DFT results

## RhScO3 (#161)
vdW-DF-cx results
magnetization M: 0.00 μ_B/atom

## Cs2(O2)(OH)·H2O (#1)
r²SCAN results
remark: the magnetic order is undecided
magnetization M: 0.11 μ_B/atom

## Nb2MnLiO6 (#146)
r²SCAN results
magnetization M: 0.40 μ_B/atom

## Na2GeN2 (#122)
HSEsol results
magnetization M: 0.00 μ_B/atom

## VMnCoO5 (#15)
r2SCAN+U results
remark: the magnetic order is undecided
magnetization M: 0.88 μ_B/atom

## Y2GdAs2 (#71)
r²SCAN results
magnetization M: 0.00 μ_B/atom

## RbVN2 (P4/nmm)
r2SCAN+rVV10 results
magnetization M: 0.00 μ_B/atom

## TlRh2SbO6 (P63/m)
r2SCAN+rVV10 results
magnetization M: 0.00 μ_B/atom

## Lu3ScO6 (R3)
r²SCAN results
magnetization M: 0.00 μ_B/atom

## Nb3YO6 (#71)
r²SCAN results
magnetization M: 0.00 μ_B/atom

## LiCl (P63/mmc)
r2SCAN0 results
magnetization M: 0.00 μ_B/atom

## SrO2 (P63/mmc)
r²SCAN results
magnetization M: 0.00 μ_B/atom

## MnCl3 (#148)
r2SCAN+U+rVV10 results
magnetization M: 1.00 μ_B/atom

## BaSrHf2Te6 (P21/m)
r2SCAN+rVV10 results
magnetization M: 0.00 μ_B/atom

## ScRbCsF5 (#47)
r²SCAN results
magnetization M: 0.00 μ_B/atom

## RuCoBa2O6 (#12)
r²SCAN results
magnetization M: 0.00 μ_B/atom